Crystal	Case	Functional	Distance from central Fe to ligand C [Å]	Distance between the iron and nitrogen atoms [Å]	θ_min(C–Fe–C) [degrees]	Largest carbon–iron–carbon bond angle [degrees]	Smallest angle between Fe–C and Fe–N bonds at the same Fe atom [degrees]	Maximum C–Fe–N valence angle [degrees]
gaseous Fe(CO)3(py)⁻	doublet, anion of: tricarbonyl(pyridine)iron	ωB97X-D3(BJ)	1.816	1.944	98	101	113	121